Crystal  Symmetry  Functional  Calculated bandgap energy [eV]
Ni$_3$Fe$_7$  C2/m  DFT (r2SCAN)  0.0
InAuBa$_2$O$_4$  P4/mmm  DFT (r2SCAN)  1.9